- Hf₃In₃Rh₂ (#157), neutral In-site vacancy (VIn), 48-atom cell: r2SCAN+SOC density of states within about 0.4 eV of the Fermi energy 0.450 states/eV per atom
- Ca₂InZn₂ (#127), Mg on the In site (MgIn), 1 in 6: GGA-PBEsol density of states within about 0.4 eV of the Fermi energy 0.604 states/eV per atom
- LaRhSn₂ (#166), Ag on the Rh site (AgRh), 1 in 8: r2SCAN+rVV10 density of states within about 0.4 eV of the Fermi energy 0.458 states/eV per atom
- Al₂Ga₆N₇P (#156), neutral P antisite on the N site (PN) (site 5 of 7), 48-atom cell: r²SCAN density of states within about 0.4 eV of the Fermi energy 0.055 states/eV per atom
- ErRu₂Sn (#139): HSE12s density of states within about 0.4 eV of the Fermi energy 0.643 states/eV per atom, near-EF spin polarization -5.59 %, largest single-site spin moment (m_max) 3.049 μB
- Ba₃Fe₂InO₉ (#164), Ga on the Fe site (GaFe), 1 in 4: HSE density of states within about 0.4 eV of the Fermi energy 0.282 states/eV per atom, near-EF spin polarization -1.78 %, net magnetic moment of the simulation cell (spin only) 9.063 μB, largest single-site spin moment (m_max) 3.104 μB
- Fe₄NbTi (#216), neutral Fe antisite on the Ti site (FeTi), 24-atom cell: r²SCAN (remark: doubtful) density of states within about 0.4 eV of the Fermi energy 0.871 states/eV per atom, near-EF spin polarization -5.43 %, net magnetic moment of the simulation cell (spin only) 33.56 μB, largest single-site spin moment (m_max) 3.155 μB
- LaRhScSi₂ (#119), Sn on the Si site (SnSi), 1 in 10: vdW-DF-cx density of states within about 0.4 eV of the Fermi energy 0.435 states/eV per atom
- Ta₃W₁₃ (#38): r2SCAN+SOC density of states within about 0.4 eV of the Fermi energy 0.345 states/eV per atom
- Ge₄InPd₃Sr₂ (#21): r²SCAN density of states within about 0.4 eV of the Fermi energy 0.404 states/eV per atom
- L12 Ir₃Nb: r2SCAN+SOC density of states within about 0.4 eV of the Fermi energy 0.398 states/eV per atom
- C₆Ta₃WZr₂ (#164), neutral O in an interstitial position (Oᵢ), 36-atom cell: HSE density of states within about 0.4 eV of the Fermi energy 0.232 states/eV per atom
- Ti2TaB6 (P-31m), neutral H interstitial, 27-atom cell: HSE density of states within about 0.4 eV of the Fermi energy 0.188 states/eV per atom
- IrLa₄PdTe₂ (#10): r2SCAN+SOC density of states within about 0.4 eV of the Fermi energy 0.608 states/eV per atom
- C15 NbCr2 (Fd-3m): OFR2 density of states within about 0.4 eV of the Fermi energy 1.102 states/eV per atom
- Au₂RhSc (#123), Hf on the Sc site (HfSc), 1 in 8: DFT-LDA density of states within about 0.4 eV of the Fermi energy 0.245 states/eV per atom
- Al₆Sr (#123): GGA-PBEsol density of states within about 0.4 eV of the Fermi energy 0.316 states/eV per atom
- LaO₄Sc₂ (#141), Mo on the Sc site (MoSc), 1 in 8: r²SCAN density of states within about 0.4 eV of the Fermi energy 0.082 states/eV per atom, near-EF spin polarization -67.48 %, net magnetic moment of the simulation cell (spin only) 1 μB
- As₆OsRu₈ (#148): r²SCAN density of states within about 0.4 eV of the Fermi energy 0.651 states/eV per atom, formation energy referenced to the P3̄m1 phases of Ru₃As₂ and Os₃As₂ 0.662 meV/atom
- MgO₄V₂ (#141), Pb on the vanadium site (Pb_V), 1 in 8: r2SCAN+rVV10 density of states within about 0.4 eV of the Fermi energy 0.325 states/eV per atom, near-EF spin polarization 12.52 %, net magnetic moment of the simulation cell (spin only) 1.089 μB, largest single-site spin moment (m_max) 1.576 μB
- Ba2MgAu6Si (R-3m), Pd substituting for Au, 1 in 18: GGA-PBEsol density of states within about 0.4 eV of the Fermi energy 0.416 states/eV per atom
- URuB4 (Cmmm): BEEF-vdW density of states within about 0.4 eV of the Fermi energy 0.957 states/eV per atom
- Mo₄Ta₄W₃ (#12), neutral Ta antisite on the Mo site (TaMo) (next to 3 Mo, 2 Ta and 3 W), 44-atom cell: r²SCAN density of states within about 0.4 eV of the Fermi energy 0.547 states/eV per atom
- Al₂BaSn₂ (#129): N12 density of states within about 0.4 eV of the Fermi energy 0.401 states/eV per atom
- Mg₂ScZn (#99), neutral Zn antisite on the Mg site (ZnMg) (12-fold site), 32-atom cell: MS-PBEl density of states within about 0.4 eV of the Fermi energy 0.648 states/eV per atom
- Hf₂S₅TaTe (#156): r2SCAN+D3(BJ) density of states within about 0.4 eV of the Fermi energy 0.323 states/eV per atom
- AgNi₂PdSc₄ (#166): vdW-DF3-opt2 density of states within about 0.4 eV of the Fermi energy 0.778 states/eV per atom
- Au₈Ca₃Sn₃ (#2), neutral Sn antisite on the Ca site (SnCa) (next to 12 Au and 4 Sn), 28-atom cell: HSE12s density of states within about 0.4 eV of the Fermi energy 0.328 states/eV per atom
- Sr2Rh3AgSb4 (P-4m2), Ru substituting for Rh (4-fold site), 16.7% Ru: GGA-PBEsol density of states within about 0.4 eV of the Fermi energy 0.598 states/eV per atom, near-EF spin polarization -0.74 %, largest single-site spin moment (m_max) 0.189 μB
- TiAl3 (I4/mmm), Cd substituting for Ti (site 2 of 2), 12.5% Cd: r2SCAN+D3(BJ) density of states within about 0.4 eV of the Fermi energy 0.328 states/eV per atom
- Al₁₀CuMo₄Ni (#47), neutral Mo antisite on the Al site (MoAl) (next to 8 Al and 4 Mo), 32-atom cell: r²SCAN density of states within about 0.4 eV of the Fermi energy 0.406 states/eV per atom
- C₈Si₅W₃ (#6): r²SCAN density of states within about 0.4 eV of the Fermi energy 0.336 states/eV per atom